clean TiN(100) surface, surface Ti atom (bonded to 5 N, and to C of the adsorbate; level with the adsorbate-free surface's top heavy atom) beside intact adsorbed CF3, adsorbate coverage of 0.86 per nm²
functional: PBEsol ΔSCF on r2SCAN+rVV10 geometries
remark: its lab check passed, but had no case like this
core-level Ti 2p3/2 binding-energy shift (relative to the substrate's own line): 0.11 eV

α-cristobalite SiO2(101) surface with 4.9 single silanol groups per nm², band of the Si-O stretch of OH bonded to Hf and Si (one mode per cell) at the reacting site after the step O-HfI3* + H2O → O-HfI2(OH)* + HI (earlier: HfI4 binds at O-H and loses I as HI), cell area 1.6 nm²
functional: rev-vdW-DF2
remark: such values missed their lab check in r2SCAN+rVV10; the product may have lower forms; less sure, as it couples to atoms that were held
harmonic wavenumber: 791 cm-1

[Pb(HSO4)(H2O)5]⁺ in aqueous solution, roughly octahedral, singlet, ligand bound by 1 sulfuryl O, protonated at sulfuryl O; ligand, in any protonation state: sulfate
functional: ωB97M-V/SMD//B3LYP-D4 with no outer waters
Wiberg bond order from Pb to the ligand's sulfuryl O: 0.23
lowest Wiberg bond order from Pb to water: 0.12
highest Wiberg bond order from Pb to water: 0.24

a-SiCN:H with 21 at.% H (modeled as Si46N32C26H28), reaction Si-C + H2 → Si-H + H-C of one molecule with one Si-C bond, at one 2.09 Å Si–C linkage selected for a low-energy saddle point, target Si bonded to 2 N and 2 C, leaving C to 1 H and 3 Si, with Si–C–X angles of 101°, 111° and 129°
functional: transition-state theory on r2SCAN+rVV10
remark: not checked against measurements; the glass is a bond-switching model; other bonds change too; no tunnelling or back reaction
log10 of the prefactor in s⁻¹ (including the zero-point term, 25 °C): 13.3
log10 of the prefactor in s⁻¹ (including the zero-point term, 400 °C): 12.9
log10 of the prefactor in s⁻¹ (including the zero-point term, 900 °C): 12.7

amorphous phase of In-Ga-Zn-O with 10:1:1 cation stoichiometry, O atom (bonded to 2 In and 1 Ga; 3.57 Å from the defect) at interstitial H (charge +1; as a hydroxyl; nearest metals In at 2.8 Å, Zn at 2.8 Å, In at 2.9 Å, Ga at 3.4 Å and In at 3.7 Å)
functional: HSE06 on r2SCAN geometries
remark: such values missed their lab check; a learned potential made the glass; includes a lasting rearrangement of the glass
quadrupole coupling C_Q of ¹⁷O: 5.92 MHz

Si(CH3)F2–OSiH3 + OH⁻(aq) (Si–O cleavage, low-k SiCOH cluster model), extra explicit waters: 3, etchant: 1 M, mechanism: associative
functional: DLPNO-CCSD(T)/CBS//B3LYP-D4 plus ωB97M-V/SMD solvation
remark: this method missed its lab check; the change with temperature is unreliable
log10 of the Eyring rate per bond in s⁻¹ (80 °C, 1 mol/L of etchant): 4.5

gaseous In(NMe3), name: (trimethylamine)indium
functional: binary-encounter-Bethe (BEB) theory on G0W0 levels//ωB97X-D3(BJ)
remark: not checked against measurements
total electron-impact ionization cross section at 8 eV: 2.26 Å²
total electron-impact ionization cross section at 10 eV: 3.34 Å²
total electron-impact ionization cross section at 12 eV: 4.37 Å²
total electron-impact ionization cross section at 15 eV: 5.94 Å²
total electron-impact ionization cross section at 20 eV: 9.05 Å²
total electron-impact ionization cross section at 30 eV: 13.5 Å²

a single Ru adatom on Ta(110) with Pb in a quarter of its top layer
functional: r2SCAN+rVV10
remark: the added element's arrangement is assumed
distance to the nearest Ta atom (at its lowest site): 2.45 Å
height above the clean surface's outermost atom (at its lowest site): 1.03 Å
Bader charge (at its lowest site): -0.87 e
magnitude of its Hirshfeld spin moment (at its lowest site): 0.00 μB

AsH3 on bare C-type (bixbyite) In2O3(111), adsorbed without dissociation, 0.56/nm²
functional: r2SCAN+rVV10
remark: at best metastable, as a reacted form is lower in r2SCAN+rVV10
deformation energy of the surface: 0.03 eV
deformation energy of the adsorbate: 0.03 eV
interaction energy of the deformed adsorbate and surface: -0.67 eV
nonlocal dispersion term of the adsorption energy: -0.19 eV
zero-point energy change on adsorption: 0.05 eV
highest harmonic wavenumber of the adsorbate: 2275 cm-1

YAG (YAG), silver in an interstitial position (Ag_i)
functional: DD-RSH-CAM
remark: the guest may have taken a host atom's site; this charge state isn't settled
distance from the Ag atom to its nearest neighbour, O (charge -1): 2.36 Å

rutile tin dioxide [P4_2/mnm], sulfur at the oxygen position (SO), BTE-RTA at 300 K, neutral defect density of 1e20 cm^-3
functional: PBEsol (partly with r2SCAN force constants) + T-matrix and Boltzmann transport
remark: the same calculation in r2SCAN missed its lab check
phonon frequency (below which 50% of the heat is carried): 2.6 THz
phonon mean free path (below which 50% of the heat is carried): 62 nm

HCl adsorbed on Al-terminated θ-CuAl2(001) precovered with 19.2 H per nm², 1.46 nm² cell
functional: optB88-vdW//rev-vdW-DF2
remark: the same calculation in rev-vdW-DF2 missed its lab check on clean surfaces
adsorption energy (negative if bound): -0.20 eV

bare Ir(111), gain peak (mostly the antisymmetric deformation of CH3 bonded to N; the lower in wavenumber of 2 such) in the infrared difference spectrum (after less before, reacting groups only, field normal to the surface, 20 cm-1 line width) of the step Ti(NMe2)4 → Ti(NMe2)3* + NMe2*, 1.0 nm² cell
functional: r2SCAN+rVV10
remark: not checked against measurements; the product may have lower forms
infrared intensity gained (per cell, as that of one line of the same height): 3.2 km/mol

α-alumina, yttrium–zinc defect pair (YAl–ZnAl), charge 0, spin 1/2, about C1 symmetry, nucleus: O with 4 Al at 1.86 to 2.00 Å, 2.48 Å from the atom with the most spin
functional: HSE06
principal ¹⁷O hyperfine value (smallest in size): 1.63 MHz
principal ¹⁷O hyperfine value (middle in size): 1.71 MHz
principal ¹⁷O hyperfine value (largest in size): -41.2 MHz
core-polarization part of the isotropic ¹⁷O hyperfine coupling: 11.7 MHz

single Nb atom adsorbed at the B step edge (triangular microfacet) of Ru(0001)
functional: transition-state theory on RPBE with PBEsol's prefactor
remark: the same calculation in r2SCAN+rVV10 missed its lab check on barriers
rate per path of hopping on the terrace (25 °C): 40000 s⁻¹
rate per path of hopping on the terrace (100 °C): 1.5e+06 s⁻¹
rate per path of hopping on the terrace (250 °C): 9.8e+07 s⁻¹
rate per path of hopping on the terrace (400 °C): 9.7e+08 s⁻¹

beta-Ga2O3 [C2/m], Ca on Ga's site next to a vacancy of O, on the O site with 3 Ga neighbours at a mean 1.91 Å and the Ga site with 6 O neighbours at a mean 2.00 Å, net spin 0 μB at charge +1 and 1 μB at charge 0
functional: HSE06
remark: one charge is never the lowest (negative U); one vibration describes it poorly; the host also self-traps holes; such values missed their lab check
emission width at 0 K (hole capture at charge 0): 0.49 eV

cubic cobalt [Fm-3m], Mn-O pair (Mn on Co's site and interstitial O), 108-site supercell, 3.09 Å separation, 3 shared host neighbours, O coordinated by 6 Co, parallel moments
functional: PBEsol on rescaled r2SCAN geometries
remark: not checked against measurements
binding energy (positive if they attract): -0.018 eV

SnSSe/ZrSe2 heterobilayer (SnSSe on top, ordered S-Sn-Se from the bottom) under interlayer sliding from AbC AbC to AbC BcA stacking, bottom-up stacking notation, uppercase anions, strained into a commensurate 1×1 cell
functional: optB86b-vdW
remark: not checked against measurements
lattice constant: 3.757 Å

CH2CN* → CHCN* + H* on Co/Si-terminated CoSi2(110)
functional: r2SCAN+rVV10//rev-vdW-DF2
remark: not checked against measurements
reaction energy (each species adsorbed separately): -0.17 eV

amorphous In-Ga-Zn oxide (In:Ga:Zn = 1:1:4), O atom (bonded to 1 In, 1 Ga and 1 Zn; 3.91 Å from the defect) at interstitial H (charge -1; as a hydroxyl; nearest metals Zn at 2.5 Å, In at 2.6 Å, Zn at 2.9 Å, In at 2.9 Å and Zn at 3.4 Å)
functional: r2SCAN
remark: such values missed their lab check; a learned potential made the glass; metals trap two of the electrons, and in HSE06 such forms are almost never as stable as charge +1; includes a lasting rearrangement of the glass
quadrupole coupling C_Q of ¹⁷O: 5.11 MHz
field-gradient asymmetry η: 0.70

α-beryllium oxide, cerium at the beryllium position (CeBe), chemical potentials referenced to the elemental phases
functional: HSE06
remark: a hybrid suits this metal reservoir poorly; not checked against measurements
formation energy with Fermi level in mid gap: 4.78 eV
most stable charge with Fermi level in mid gap: 1 e
formation energy with Fermi level at valence band top (charge +2): -2.81 eV
formation energy with Fermi level at valence band top (charge +1): 0.00 eV
formation energy with Fermi level at valence band top (charge 0): 7.46 eV
formation energy with Fermi level at valence band top (charge -1): 15.68 eV

α-quartz GeO2 [P3121], Al on Ge's site next to Y on Ge's site, charge -1, spin 1/2, about C1 symmetry, nucleus: O with 1 Ge at 1.71 Å and 1 Al at 1.72 Å, 2.62 Å from the atom with the most spin
functional: HSE06
isotropic ¹⁷O hyperfine coupling a: -9.19 MHz
axial ¹⁷O hyperfine coupling b (A∥ = a + 2b): -10.7 MHz
quadrupole coupling eQVzz/h of ¹⁷O: -5.56 MHz
field-gradient asymmetry η: 0.15
net spin on the atom (in its Voronoi cell): 0.059 electrons
net s spin on the atom (in its PAW sphere): 0.002 electrons

elementary step SiH3N(CH3)2* → SiH2N(CH3)2* + H* on the Si termination of Mo3Si(110) at 16.3 nm⁻² O precoverage, surface cell area 1.35 nm²
functional: RPBE//rev-vdW-DF2
remark: the surface itself rearranges; the layer rearranges into a lower form than its reference; it may split as it lands; counts from the reactant's rearranged layer; the top may be too high, as its layer is in a higher form than the reactant's; the search may have missed a lower arrangement of the layer; may include a further rebuilding of the surface
activation barrier from the adsorbed reactant: 1.44 eV

beta-silicon nitride, germanium–germanium defect pair (GeSi–GeSi), net spin moment: 1 μB for charge -1, 0 μB for charge -2, metastable defect configuration for charge -1
functional: HISS
remark: it has rearranged away from the named sites; one charge is never the lowest (negative U); such values missed their lab check
emission width at 0 K (electron capture at charge -1): 0.60 eV
emission width at 0 K (hole capture at charge -2): 0.52 eV